crystal, space group, method, remark, mixing enthalpy with respect to Cm In4BAs3Sb2 and Cm In4BP3Sb2 [meV/atom]
In4BAs2PSb2, Cm, mBEEF, doubtful: it includes the strain energy of another functional's geometry, 3.791